Computed values

According to PBEsol ΔSCF on r²SCAN+rVV10 geometries, a surface W atom (bonded to O and 10 W, and to O of the adsorbate; 1.2 Å below the adsorbate-free surface's top heavy atom) beside the adsorbed product of the step H2O → OH* + H* (H2O dissociates at a bond to H) on W(110) with half a monolayer of O adsorbed at three-fold hollows in a (2×1) pattern (surface coverage 0.88 nm⁻²) (remark: its lab check passed, but had no case like this; the product may have lower forms) has a BE(W 4f7/2) relative to the Fermi edge with single-line experimental calibration of 31.70 eV and a W 4f7/2 binding energy shift relative to the substrate peak of 0.31 eV.